Computed values

Ga<sub>2</sub>O<sub>3</sub> in the amorphous phase, O atom (bonded to 3 Ga at 1.88 to 1.91 Å), defect-free, melt-quenched sample 4 by DFT (r2SCAN) (remark: such values missed their lab check; a learned potential made the glass) => ¹⁷O NMR quadrupolar coupling parameter C_Q 6.02 MHz, EFG asymmetry parameter η 0.38
amorphous In-Ga-Zn-O (In:Ga:Zn = 2:2:1), O atom (bonded to 1 In, 1 Ga and 2 Zn; 3.42 Å from the defect) at interstitial H (charge -1; as a hydroxyl; nearest metals Zn at 2.5 Å, In at 2.6 Å, In at 2.6 Å, Zn at 2.9 Å and Ga at 3.0 Å) by DFT (r2SCAN) (remark: such values missed their lab check; a learned potential made the glass; metals trap two of the electrons, and in HSE06 such forms are almost never as stable as charge +1; includes a lasting rearrangement of the glass) => ¹⁷O NMR quadrupolar coupling parameter C_Q 1.88 MHz, EFG asymmetry parameter η 0.46
N(CH<sub>3</sub>)<sub>2</sub> loss from MoO(N(CH<sub>3</sub>)<sub>2</sub>)* to give MoO* + N(CH<sub>3</sub>)<sub>2</sub>* on molybdenum (111) by optB88-vdW//rev-vdW-DF2 (remark: the same calculation in rev-vdW-DF2 missed its lab check) => forward barrier E<sub>a</sub>,fwd, referenced to the adsorbed reactant 0.62 eV
native oxide of molybdenum, modeled as amorphous MoO<sub>3</sub> with 4.1 OH per nm², tricarbonyl(2,3-dimethylbutadiene)ruthenium adsorbed, lateral cell area: 1.46 nm² by transition-state theory on rev-vdW-DF2//r2SCAN+rVV10 (remark: not checked against measurements; an electron probably moves on adsorption; one patch of a glass that a learned potential made) => Arrhenius E<sub>a</sub> for molecular desorption at 250 °C 0.68 eV, log10 of the molecular desorption rate constant in s⁻¹ at 150 °C 10.5, log10 of the molecular desorption rate constant in s⁻¹ at 250 °C 12.1, log10 of the molecular desorption rate constant in s⁻¹ at 350 °C 13.1
chlorinated monoclinic HfO<sub>2</sub>(-111) slab with a terminal Cl density of 2.3 nm⁻² and a bridging Cl density of 6.9 nm⁻², HfCl4 adsorbed, lateral cell area: 1.31 nm² by transition-state theory on HSE06-D3(BJ)//r2SCAN+rVV10 (remark: not checked against measurements; includes the strain of a crowded layer) => Arrhenius E<sub>a</sub> for molecular desorption at 250 °C 0.66 eV, log10 of the molecular desorption rate constant in s⁻¹ at 150 °C 8.4, log10 of the molecular desorption rate constant in s⁻¹ at 250 °C 9.9, log10 of the molecular desorption rate constant in s⁻¹ at 350 °C 10.9, log10 of the molecular desorption rate constant in s⁻¹ at 450 °C 11.6
hexagonal close-packed elemental ruthenium, Ga–vacancy defect pair (Ga<sub>Ru</sub>–V<sub>Ru</sub>), in the most stable geometry along its diffusion pathway by DFT (r2SCAN) (remark: a rival form or path lies close; the same calculation in PBEsol missed its lab check) => algebraically smallest eigenvalue of P<sub>ij</sub>, the elastic dipole tensor (positive if the crystal expands) -8.0 eV, intermediate principal elastic dipole component (sign convention: positive = expansive) -7.8 eV, largest principal value of the elastic dipole tensor (positive for lattice expansion) -3.9 eV
indium gallium zinc oxide (P2/m), Si–vacancy defect pair (Si<sub>Ga</sub>–V<sub>Zn</sub>), Ga and Zn ordered in rows, charge 0, spin 1/2, about C1 symmetry, nucleus: Si with 4 O at 1.62 to 1.68 Å, part of the defect, 5.26 Å from the atom with the most spin by DD-PBE0 on HSE06 geometries (remark: this charge is never the stable one; the isotropic part lacks core polarization) => ²⁹Si isotropic hyperfine coupling constant 0.02 MHz, anisotropic HF interaction constant b for ²⁹Si (defined by A∥ = a + 2b) -0.11 MHz
Si(110) surface covered with adsorbed chlorine, reaction GeCl2(g) + Cl* → GeCl3* (insertion in a surface bond) at a surface Si atom, 1.25 nm² slab cell by transition-state theory on RPBE//r2SCAN+rVV10 (remark: not checked against measurements; includes the strain of a crowded layer) => log10 of the reaction rate per free site in s⁻¹ from the gas at 1 Torr and 400 °C -18.4, log10 of the reaction rate per free site in s⁻¹ from the gas at 1 Torr and 600 °C -13.9, log10 of the reaction rate per free site in s⁻¹ from the gas at 1 Torr and 800 °C -11.0, log10 of the reaction rate per free site in s⁻¹ from the gas at 1 Torr and 1000 °C -9.0